Simulation summary

According to hybrid DFT (HSE06), N on O's site next to N on O's site in InGaZnO4 (P2/m) (Ga and Zn ordered in rows, charge +2, spin 1, on the O site with 2 Ga and 2 Zn at a mean 1.99 Å and the O site with 3 In and 1 Zn at a mean 2.12 Å, about C1 symmetry, nucleus: Zn with 3 O at 1.96 to 2.00 Å and 1 N at 2.08 Å, 2.83 Å from the atom with the most spin) (remark: the ground state is unsure; the isotropic part lacks core polarization) has a principal ⁶⁷Zn hyperfine value (smallest in size) of 25.9 MHz, a principal ⁶⁷Zn hyperfine value (middle in size) of 26.6 MHz and a principal ⁶⁷Zn hyperfine value (largest in size) of 33.9 MHz.